First-principles data

compound, system, theory, remark, result
bare TiO₂ rutile (110) surface, "Si atom (in C3H9Si; bonded to 3 C, and to O of the surface) of the adsorbed product of the step SiMe3(NMe2) → SiMe3* + NMe2*, surface coverage 0.87 nm⁻²", r2SCAN+rVV10, the product may have lower forms, smallest bonded Si–C distance 1.86 Å; longest Si–C bond 1.87 Å; adsorbate–surface Si–O bond length 1.69 Å; Δz above the uppermost heavy atom of the adsorbate-free surface 1.7 Å
"dried amorphous SiO2, with strained, exposed Si and 1.4 free OH per nm²", "Si atom (in C3H9Si; bonded to 3 C, and to O of the surface) of reacted SiHMe3 (split into C3H9Si (on O) and H (on Si)), coverage 0.69 per nm²", r2SCAN+rVV10, "one small patch, and a learned potential made the glass; the surface is metastable, as it has a lower form; other products may be lower", smallest bonded Si–C distance 1.86 Å; longest Si–C bond 1.87 Å; adsorbate–surface Si–O bond length 1.65 Å; Δz above the uppermost heavy atom of the adsorbate-free surface 0.5 Å
bare amorphous InGaZnO₄ substrate, "Si atom (in C3H9Si; bonded to 3 C, and to O of the surface) of reacted SiMe3Cl (split into C3H9Si (on O) and Cl (on Zn)), surface coverage 0.86 nm⁻²", r2SCAN+rVV10, "one small patch, and a learned potential made the glass; other products may be lower", smallest bonded Si–C distance 1.85 Å; longest Si–C bond 1.86 Å; adsorbate–surface Si–O bond length 1.70 Å; Δz above the uppermost heavy atom of the adsorbate-free surface 0.9 Å
"AlN(10-10), with one OH on each top Al and one H on each top N", "Si atom (in C3H9Si; bonded to 3 C, and to O of the surface) of the adsorbed product of the step O-H* + SiMe3(NMe2) → O-SiMe3* + HNMe2, coverage 1.08 per nm²", r2SCAN+rVV10, "the surface is metastable, as it has a lower form; the product may have lower forms", smallest bonded Si–C distance 1.86 Å; longest Si–C bond 1.88 Å; adsorbate–surface Si–O bond length 1.64 Å; Δz above the uppermost heavy atom of the adsorbate-free surface 1.6 Å
bare α-Al2O3(0001), "Si atom (bonded to 2 C and 2 N) of intact adsorbed SiMe2(NMe2)2, coverage 0.73 per nm²", r2SCAN+rVV10, "at best metastable, as a reacted form is lower", smallest bonded Si–C distance 1.85 Å; longest Si–C bond 1.88 Å; smallest bonded Si–N distance 1.86 Å; longest Si–N bond 1.87 Å; Δz above the uppermost heavy atom of the adsorbate-free surface 2.8 Å
"H/4H-SiC(0001) (1 ML, atop Si)", "surface Si atom (bonded to 3 C, and to O of the adsorbate; level with the adsorbate-free surface's top heavy atom; one of 2 alike) beside reacted O3 (split into OH (with H from the slab, on Si) and HO2 (with H from the slab, on Si)), surface coverage 1.02 nm⁻²", r2SCAN+rVV10, other products may be lower, smallest bonded Si–C distance 1.87 Å; longest Si–C bond 1.88 Å; d(Si–O_ads) 1.64 Å
pristine (10-10)-oriented slab of wurtzite-phase ZnO, "Si atom (in C3H9Si; bonded to 3 C, and to O of the surface) of the adsorbed product of the step SiMe3(NMe2) → SiMe3* + NMe2*, surface coverage 0.75 nm⁻²", r2SCAN+rVV10, the product may have lower forms, smallest bonded Si–C distance 1.87 Å; longest Si–C bond 1.89 Å; adsorbate–surface Si–O bond length 1.69 Å; Δz above the uppermost heavy atom of the adsorbate-free surface 1.8 Å